Simulation summary

An added N atom (bonded to 1 O at 1.35 Å and 2 In at 2.17 to 2.18 Å; 6.1 Å into the amorphous InGaZn4O7 from the interface) at N on O's site with added H (charge +3; spin moment 1 μB; 5.8 Å into the amorphous InGaZn4O7 from the interface) in a stack of amorphous InGaZn4O7 capped with amorphous Al2O3 was studied in HSE (remark: one small model of the interface; includes a wider rearrangement of the stack; atoms move off their sites), where its intrinsic-atomic-orbital (IAO) charge of N (ground state) equals -0.35 e. An added N atom (bonded to 1 O at 1.54 Å, 1 Al at 1.89 Å, 1 Ga at 2.04 Å and 1 In at 2.25 Å; 0.1 Å into the amorphous In3GaZn2O8 from the interface) at an O vacancy with added N (charge +1; 0.1 Å into the amorphous In3GaZn2O8 from the interface) in a stack of amorphous In3GaZn2O8 capped with amorphous Al2O3 was studied in HSE (remark: one small model of the interface), where its intrinsic-atomic-orbital (IAO) charge of N (ground state) equals -0.59 e. Within HSE, an N atom (bonded to 4 Ga at 1.94 to 1.97 Å; 5.1 Å from the defect's centre; 1.0 Å into the Al0.25Ga0.75N from the interface at the Ga face (0001) of GaN) at an N vacancy (charge +1; 6.1 Å into the Al0.25Ga0.75N from the interface at the Ga face (0001) of GaN) in a stack of pseudomorphic Al0.25Ga0.75N on GaN(0001) (remark: one small model of the interface; the alloy is an ordered stand-in) is found to have an intrinsic-atomic-orbital (IAO) charge of N (ground state) of -0.86 e. Within HSE, an N atom (bonded to 4 Si at 1.73 to 1.93 Å; 5.0 Å from the defect's centre; 5.5 Å into the amorphous Si3N4 from the interface at the metal face (0001) of Al0.25Ga0.75N) at an N vacancy (charge +3; 3.7 Å into the amorphous Si3N4 from the interface at the N face (000-1) of Al0.25Ga0.75N) in a stack of Si3N4/Al0.25Ga0.75N (polar faces) (remark: one small model of the interface; includes a wider rearrangement of the stack; atoms move off their sites; a bond of the stack has broken) is found to have an intrinsic-atomic-orbital (IAO) charge of N (ground state) of -1.03 e. An added N atom (bonded to 2 O at 1.21 to 1.27 Å with an angle of 112°; 0.4 Å into the amorphous In2O3 from the interface) at an O vacancy with added N (charge +5; 0.4 Å into the amorphous In2O3 from the interface) in a stack of amorphous In2O3 capped with amorphous HfO2 was studied in HSE (remark: one small model of the interface; includes a wider rearrangement of the stack; an unsure alignment; atoms move off their sites; the passivant doesn't stay bonded at the defect; a lower structure may be missing), where its intrinsic-atomic-orbital (IAO) charge of N (ground state) equals 0.34 e.